* ZnInGaO4 (R3m), P_O, ordered crystal model, O site in a 3 Ga/1 Zn coordination shell, off-centre relaxation of P, defect charge q = +1, N_def = 1×10^20 cm^-3, phonon-electron scattering omitted: PBEsol (partly with r2SCAN force constants) + T-matrix and Boltzmann transport (remark: the same calculation in r2SCAN missed its lab check on dopants that give free carriers; the defect's scattering is probably a little low; the real, disordered material conducts heat much less well) mean defect-induced phonon scattering rate at 0.5 THz 0.066 ns⁻¹, mean defect-induced phonon scattering rate at 1 THz 1.2 ns⁻¹
* cubic ZnSe, C_Zn, neutral point defects, number density 1·10²⁰ cm⁻³: PBEsol (partly with r2SCAN force constants) + T-matrix and Boltzmann transport (remark: the same calculation in r2SCAN missed its lab check; from a small supercell, whose images affect the defect strongly) mean defect-induced phonon scattering rate at 0.5 THz 0.43 ns⁻¹, mean defect-induced phonon scattering rate at 1 THz 14 ns⁻¹, mean defect-induced phonon scattering rate at 1.5 THz 75 ns⁻¹, mean defect-induced phonon scattering rate at 2 THz 38 ns⁻¹, mean defect-induced phonon scattering rate at 3 THz 41 ns⁻¹